Simulation summary

crystal & symmetry & theory & remark & top zone-centre optical mode [1/cm] \\
\hline
Ga$_{3}$SbN$_{2}$ & No. 36 & r2SCAN meta-GGA & without LO-TO splitting & 581 \\